Calculated properties

When a Ru atom occupying an In lattice site in cubic In2O3 (charge +2, spin 3/2, on the In site with 6 O at a mean 2.18 Å, about S6 symmetry, nucleus: In with 6 O at 2.10 to 2.33 Å, 3.36 Å from the atom with the most spin, mean of 6 alike) is calculated with PBEsol on HSE06 geometries (remark: the sign means little, as η is near 1), the NQCC of ¹¹⁵In is 165 MHz.
We ran DD-PBE0 on HSE06 geometries on a Si atom occupying a Ga lattice site neighboring a vacant Ga site in InGaZnO4 (P2/m, #10) (Ga and Zn ordered in rows, charge -1, spin 1/2, about C1 symmetry, nucleus: In with 6 O at 2.09 to 2.29 Å, 4.83 Å from the atom with the most spin) (remark: this charge is never the stable one) and found that its NQCC of ¹¹⁵In is 221 MHz and its net unpaired spin inside the atomic Voronoi polyhedron is 0.000 electrons.